First-principles data

o-ZrO2:Ge (Pca2₁, 6.25% of cations) with the dopants filling successive neighbouring cation planes stacked along [010], unstrained Zr30Ge2O64 supercell by r2SCAN+rVV10 -> effective coordination of Ge atoms 4.8, average length of bonds to Ge 1.868 angstrom, effective coordination of Zr atoms 6.5, average length of bonds to Zr 2.135 angstrom, effective coordination of O atoms 3.1, average length of bonds to O 2.110 angstrom